Computed values

1. SSeW (R3m): HSE06+D3 relative energy vs. the P3m1 ordering with 13% heteroatomic pairs -4.563 meV atom⁻¹